{"compound": "a-SiO2 surface, OH coverage 4.1 nm⁻²", "system": "etch step (*O)3Si(OH) + HCl(g) → (*O)2SiCl(OH) + *OH (HCl breaking the Si-O back bond), Si site with initial Si–O bond lengths of 1.60, 1.63, 1.64 and 1.64 Å, cell area 1.45 nm²", "method": "r²SCAN+rVV10", "remark": "one patch of a glass that a learned potential made; one site of one small amorphous model; the surface is metastable, as it has a lower form", "Si-Cl separation at the saddle point (bond formed in the reaction) [angstrom]": 2.53, "O-H separation at the saddle point (bond formed in the reaction) [angstrom]": 1.04, "r(Cl-H) at the TS, bond broken [angstrom]": 1.83, "r(Si-O) at the TS, bond broken [angstrom]": 1.79, "lower bound on ν‡, the imaginary frequency at the saddle point [cm⁻¹]": 187}
{"compound": "gas-phase reaction Cu4I4 → 4 CuI", "method": "rev-vdW-DF2//PBE0-D3(BJ)", "remark": "not checked against measurements", "enthalpy change of dissociation at 298 K [kJ/mol]": 683.8}
{"compound": "3C-SiC (F-43m) with Ga on 3.7% of the C sites (1.8×10²¹ cm⁻³)", "system": "periodic array of neutral dopants, at the undoped r2SCAN lattice, no spin-orbit coupling", "method": "HSE06 on r²SCAN geometries", "remark": "not checked against measurements; the valence band edge is ill-defined", "mean energy of the majority-spin Ga p level in the valence band (above the valence band edge) [eV]": -0.080, "bottom of the majority-spin Ga p level in the valence band (above the valence band edge) [eV]": -0.130, "top of the majority-spin Ga p level in the valence band (above the valence band edge) [eV]": -0.030, "filling of the majority-spin Ga p level in the valence band [%]": 100, "share on Ga of the majority-spin Ga p level in the valence band [%]": 37}
{"compound": "amorphous InZnO_x (In/Zn = 1/5)", "system": "Zn atom (bonded to 4 O; 3.39 Å from the defect) at interstitial H (charge -1; as a hydroxyl; nearest metals In at 2.3 Å, Zn at 2.4 Å, Zn at 2.5 Å, Zn at 2.5 Å and Zn at 2.6 Å)", "method": "LAK on r²SCAN geometries", "remark": "such values missed their lab check; a learned potential made the glass; metals trap two of the electrons, and in HSE06 such forms are almost never as stable as charge +1; the sign means little, as η is near 1", "⁶⁷Zn quadrupole coupling C_Q (eQV_zz/h) [MHz]": 24.5}
{"compound": "gaseous MoCp2Br2⁻", "system": "doublet, in loosely held pieces, anion of: dibromobis(cyclopentadienyl)molybdenum", "method": "ωB97X-D3(BJ)", "zero point energy (ZPE) [eV]": 4.694}
{"compound": "an isolated pair of neutral H and Ta atoms", "system": "lowest electronic state found", "method": "scalar-relativistic r²SCAN", "ΔE from the lowest to the next-lowest electronic configuration found at R = 1.4 Å [eV]": 0.22}
{"compound": "GaN in the P63mc structure containing 6.1×10²⁰ silicon impurities per cubic centimeter on 1.39% of the gallium lattice positions", "system": "neutral dopants on a regular lattice, r2SCAN cell of the dopant-free crystal, SOC off", "method": "TASK on r²SCAN geometries", "remark": "the same calculation in HSE06 missed its lab check", "calculated Δ(EC − EV) on doping for the host-like band edges [eV]": -0.011}
{"compound": "Hf0.5Zr0.5O2 + 6.25 at.% Al (cation basis), orthorhombic Pbca, antipolar, with 1.56% of O sites empty to balance the dopant charge", "system": "epitaxially strained to the (111) plane of the polar phase at +3% biaxial strain, in its own lowest-energy orientation, single Hf15Zr15Al2O63 SQS", "method": "r²SCAN+rVV10", "average effective coordination number of Al": 4.7, "mean bond length of aluminum atoms [angstrom]": 1.902, "average effective coordination number of Hf": 6.7, "mean bond length of hafnium atoms [angstrom]": 2.147, "average effective coordination number of Zr": 6.5, "mean bond length of zirconium atoms [angstrom]": 2.156}
{"compound": "bare Pt(111)", "system": "tetrakis(dimethylamido)hafnium adsorbed on a full inhibitor layer of (dimethylamino)trimethylsilane (bound by SiMe3(NMe2) → SiC5H14N* + ½ H2; 1.8 per nm²), 1.67 nm² cell", "method": "r²SCAN+rVV10", "d_min(Hf_molecule–H_inhibitor) [angstrom]": 3.07, "elevation of the precursor's Hf above the highest non-hydrogen atom of the undisturbed layer [angstrom]": 1.7, "Bader charge of the adsorbate [e]": 0.01}
{"compound": "ferroelectric Pca21 HfO2 with the La_Hf–V_O pair at a head-to-tail 90° (011) domain wall", "system": "a twin that exchanges b and c, by the operation (a,c,b), charge +1, defect at (0.5, 0, 0.5) and (0.25, -0.25, 0.75) of the non-polar parent's cell, 3-fold O site, one defect per 74 Å² of wall, wall moving with oxygen staying in its cation tetrahedron", "method": "r²SCAN on r²SCAN+rVV10 geometries", "remark": "not checked against measurements", "ΔE‡ for motion of the undefected domain wall, same area of wall [eV]": 0.064}
{"compound": "gaseous CoCl3", "method": "PBE0-D3(BJ)", "energy of the broken-symmetry triplet relative to the quintet [kJ/mol]": 80.9}
{"compound": "Si(100)-(2×1), with one H on each dimer atom", "system": "etch step (*Si)SiF3 + HF(g) + HF(g) → *SiH + HF(g) + SiF4(g) (HF breaking the last Si-Si back bond, with a second HF as the proton's relay; once the site has reacted with 2 HF), 1.18 nm² cell", "method": "r²SCAN+rVV10", "r(Si–H) for the newly formed bond, product [angstrom]": 1.48}
{"compound": "4H-SiC(0001), with one H on each top Si atom, after adsorbing 2.0 O per nm²", "system": "0.98 nm² cell", "method": "r²SCAN+rVV10", "remark": "a rebuilt layer, which a real surface needn't reach; from a provisional projection; on the hexagonally stacked one of this polytype's two terraces", "mean ICOHP in the starting surface of the silicon–carbon back bonds that remain intact, surface Si subsequently bonded to 1 added O [eV]": -7.02, "mean ICOHP of the intact Si–C back bonds after modification, for surface Si bonded to 1 added O [eV]": -7.28}
{"compound": "amorphous In-Ga oxide (In:Ga = 3:1)", "system": "O atom (bonded to 2 In and 1 Ga; 3.76 Å from the defect) at an O vacancy (charge +2; the missing O was bonded to 3 In; nearest metals In at 2.3 Å, In at 2.5 Å, In at 2.6 Å, In at 2.6 Å and Ga at 3.5 Å)", "method": "r2SCAN", "remark": "not checked against measurements; a learned potential made the glass; without the cell's charged background, about 0.2 eV higher per unit of positive charge; with the core hole its sign may differ", "ΔEB(O 1s, initial state) with respect to the pristine-film O average [eV]": -0.15, "O 1s binding energy shift without final-state effects, relative to the same atom in the absence of the defect [eV]": -0.23}
{"compound": "gas-phase reaction Cr(dmp)3 → Cr(dmp)2 + dmp", "system": "dmp: 3-dimethylaminopropyl", "method": "ωB97M-V//PBE0-D3(BJ)", "remark": "not checked against measurements", "bond dissociation enthalpy at 298 K [kJ/mol]": 158.5, "Gibbs free energy of reaction at 298 K and 1 bar [kJ/mol]": 85, "Gibbs free energy of reaction at 500 K and 1 bar [kJ/mol]": 36, "Gibbs free energy of reaction at 700 K and 1 bar [kJ/mol]": -13}
{"compound": "AsGa", "space_group": "F-43m", "system": "As primary knock-on atom (PKA), struck atom bonded to 4 Ga, 27.1 eV transferred, single event, 144 atoms per cell, 0 K, initial momentum ~3° off [110] and 33° off the direction to a bonded atom, As lying 4.0 Å downrange at a lateral offset of 0.2 Å", "method": "r²SCAN molecular dynamics", "PKA displacement at t = 61.53 fs [angstrom]": 3.26, "PKA displacement at t = 90.04 fs [angstrom]": 4.12, "PKA displacement at t = 133.11 fs [angstrom]": 5.19, "PKA displacement at t = 200.15 fs [angstrom]": 5.36, "PKA displacement at t = 305.67 fs [angstrom]": 5.42, "PKA displacement at t = 455.54 fs [angstrom]": 4.72}